Calculations on TS2 of Ge–Si bond oxidation by ClO⁻(aq), Ge(SiH₃)₃–SiH₃ model cluster of SiGe (3 further explicit waters, etchant at 1 mol/L, multistep oxidation; at this point: Ge-O forms, Ge-Si breaks and O-Cl breaks) with B3LYP-D4/C-PCM yield a r(Ge–Si_leaving) of 2.485 Å, a modulus of the imaginary frequency ω_i of 181 1/cm, an internuclear distance of the nascent Ge–O bond of 2.717 Å and a bond angle between the attacking and departing groups of 41 °. With B3LYP-D4/C-PCM, we obtain for the first transition state in the aqueous oxidation of the Ge-Si bond of GeH(OH)2-SiH3 (a cluster model of SiGe) by H2O2 with HF (3 further explicit waters, etchant at 1 mol/L, its parts already together, multistep oxidation; at this point: Si-F forms, Ge-Si breaks and 4 H transfers) a r(Ge–Si_leaving) of 2.456 Å and a modulus of the imaginary frequency ω_i of 217 1/cm. Calculations on TS2 of Ge–Si bond oxidation by ClO⁻(aq), GeH(OH)₂–SiH₃ model cluster of SiGe (3 further explicit waters, etchant at 1 mol/L, multistep oxidation; at this point: Ge-O forms, Ge-Si breaks and O-Cl breaks) with B3LYP-D4/C-PCM yield a r(Ge–Si_leaving) of 2.531 Å, a modulus of the imaginary frequency ω_i of 341 1/cm, an internuclear distance of the nascent Ge–O bond of 2.744 Å and a bond angle between the attacking and departing groups of 40 °.